Computed values

| Formula | Space group | System | Theory | Atomic volume [Å^3/atom] |
|---|---|---|---|---|
| trigonal Ga5AlN4P2 | P3m1 | under biaxial strain of -4.5% in the (0001) plane | PET-MAD-S 1.6 (machine-learned potential) | 13.0 |
| hexagonal NiAuIn | P63/mmc | - | GGA-PBE | 17.2 |
| trigonal NbMo3S4Se4 | P3m1 | - | PBE+D3(BJ) | 18.7 |
| monoclinic La2Cu2ZnSn | Pc | - | r²SCAN | 23.1 |